## HfZrCO (R3m), neutral Vac(C), 28-atom supercell, referenced to the pure elements
GGA-PBEsol results
defect formation enthalpy ΔH_f: 2.98 eV

## TaNb2MoAl12 (Pmmm), neutral Mo(Nb), 32-atom supercell, referenced to the pure elements
GGA-PBEsol results
defect formation enthalpy ΔH_f: 0.73 eV

## GeSi2O6 (C2), neutral Ge(Si), 36-atom supercell, referenced to the pure elements
r²SCAN results
defect formation enthalpy ΔH_f: 3.82 eV

## ordered Zr0.2Ti0.8N (C2/m), neutral Vac(Ti) (site 1 of 2), 30-atom supercell, referenced to the pure elements
PET-MAD-S 1.6 (machine-learned potential) results
defect formation enthalpy ΔH_f: 3.09 eV

## ordered Si0.5Ge0.5 (Pmm2), neutral Vac(Ge) (next to 1 Ge and 3 Si), 32-atom supercell, Ge-rich conditions
AM05 results
remark: doubtful: it includes the strain energy of another functional's geometry
defect formation enthalpy ΔH_f: 3.61 eV

## B6P (R-3m), neutral Vac(B) (next to 6 B), 28-atom supercell, P-rich conditions
AM05 results
remark: doubtful: it includes the strain energy of another functional's geometry
defect formation enthalpy ΔH_f: 4.77 eV

## In2GaAl3N6 (Cm), neutral F(i), 36-atom supercell, referenced to the pure elements
GGA-PBE results
defect formation enthalpy ΔH_f: 0.08 eV

## ordered AlAs0.5Sb0.5 (R3m), neutral As(Al) (next to 3 As and 1 Sb), 28-atom supercell, referenced to the pure elements
GGA-PBE results
defect formation enthalpy ΔH_f: 1.63 eV